{"formula": "C9H18B10", "sg": "P-1, no. 2", "xc": "r2SCAN+rVV10 shifted to the HSE06 gap", "refractive index at 589 nm (at 41° from b)": 1.72, "refractive index at 589 nm (at 21° from a)": 1.86, "refractive index at 589 nm (at 36° from c)": 1.88}
{"formula": "Ti2PdZn3", "sg": "Cmmm, no. 65", "xc": "DFT (r2SCAN)", "mean Bader charge (Ti) [e]": 1.09, "mean Bader charge (Pd) [e]": -0.79, "mean Bader charge (Zn) [e]": -0.47}